Crystal  System  Method  ΔBE(Mg 2p3/2) vs. the substrate peak [eV]
clean (100) surface of MgO  surface Mg atom (bonded to 5 O, and to N of the adsorbate; 0.1 Å above the adsorbate-free surface's top heavy atom) beside intact adsorbed NH3, coverage = 0.71/nm2  HSE06 ΔSCF on r²SCAN+rVV10 geometries  0.45